DFT results

O-site Cl dopant in amorphous InGaZnO (In/Ga/Zn = 10/1/1), O site originally coordinated by Ga (1.86 Å) and three In (2.18, 2.24, 2.28 Å), E$_F$ at the CBM, referenced to ½Cl$_2$ and ½O$_2$ | HSE06 (relaxed in HSE06) (remark: a learned potential made the glass; not checked against measurements; one site in one model; includes a lasting rearrangement of the glass; the glass itself moved as HSE06 relaxed it) | energy required to form the defect in charge state +1: 1.83 eV
the gas-phase oxidative addition Ru(PhEt) + HCl → RuH(PhEt)Cl, PhEt: ethylbenzene | ωB97X-D3(BJ) | chlorine–hydrogen distance across the broken bond in the product: 2.73 Å | residual Cl···H Mayer bond order in the product after cleavage of that bond: 0.00 | r(Ru–Cl) for the bond formed in the product: 2.28 Å | BO_Mayer(Ru–Cl) of the new bond in the product: 0.87 | r(Ru–H) for the bond formed in the product: 1.60 Å | BO_Mayer(Ru–H) of the new bond in the product: 0.92
rhodium silicide RhSi [Pnma], aluminum incorporated on the rhodium sublattice | LAK + defect scattering theory (remark: not checked against measurements; only the initial slope, as a whole at.% may add far less; may not be converged with the cell's size) | average residual resistivity per at.% over crystal directions, dilute limit: 175 μΩ cm per at.%
bare TiN(100), reaction [C5H7O2]* + Ru(C6H6)(chd) → [C5H7O2]Ru(C6H6)* + chd (Ru(C6H6)(chd) = (benzene)(1,3-cyclohexadiene)ruthenium) at a full inhibitor layer of acetylacetone (enol) (bound by Hacac → C5H7O2* + ½ H2; 3.4 per nm²), less one molecule per cell,, 1.78 nm² cell | optB88-vdW//r2SCAN+rVV10 (remark: not checked against measurements; a higher saddle may lie on the way; from a constrained structure, not a true saddle) | ΔE‡ relative to the separated reactants: 2.25 eV